Calculated properties

At the r2SCAN+rVV10 level, the reaction Ru(EtCp)2 → C14H17Ru* + H* (by C-H scission; Ru(EtCp)2 = bis(ethylcyclopentadienyl)ruthenium) at a full inhibitor layer of p-toluidine (bound by toluidine → C7H8N* + ½ H2; 4.0 per nm²), less one molecule per cell, on bare Cu(111) (1.48 nm² cell) (remark: an unconfirmed saddle; the inhibitors move aside, over an unknown barrier) shows a reacting C–H bond distance at the saddle point of 1.74 Å, a reacting H–Cu bond distance at the saddle point of 2.40 Å and a reacting C–Cu bond distance at the saddle point of 2.02 Å.
According to r2SCAN+rVV10, the reaction Al(iBu)3 → C12H26Al* + H* (by C-H scission; Al(iBu)3 = triisobutylaluminium) at a full inhibitor layer of butanethiol (bound by BuSH → C4H9S* + ½ H2; 5.7 per nm²), less one molecule per cell, on bare Ru(0001) (1.57 nm² cell) (remark: an unconfirmed saddle) has a reacting C–H bond distance at the saddle point of 1.59 Å, a reacting H–Ru bond distance at the saddle point of 1.70 Å and a reacting C–Ru bond distance at the saddle point of 2.30 Å.
According to r2SCAN+rVV10, the reaction Mo(PhEt)2 → C16H19Mo* + H* (by C-H scission; Mo(PhEt)2 = bis(ethylbenzene)molybdenum) at a full inhibitor layer of butanethiol (bound by BuSH → C4H9S* + ½ H2; 6.1 per nm²), less one molecule per cell, on pristine W(110) (1.48 nm² cell) (remark: an unconfirmed saddle; the reference layer relaxed to a lower form) has a reacting C–H bond distance at the saddle point of 1.61 Å, a reacting H–W bond distance at the saddle point of 1.83 Å and a reacting C–W bond distance at the saddle point of 2.57 Å.
At the r2SCAN+rVV10 level, the reaction Hf(NMe2)4 → C8H23HfN4* + H* (by C-H scission; Hf(NMe2)4 = tetrakis(dimethylamido)hafnium) at a full inhibitor layer of (dimethylamino)trimethylsilane (bound by SiMe3(NMe2) → SiC5H14N* + ½ H2; 2.0 per nm²) on pristine Rh(111) (0.99 nm² cell) (remark: r2SCAN+rVV10's magnetism here may be an artefact) shows a reacting C–H bond distance at the saddle point of 1.60 Å, a reacting H–Rh bond distance at the saddle point of 1.66 Å and a reacting C–Rh bond distance at the saddle point of 2.37 Å.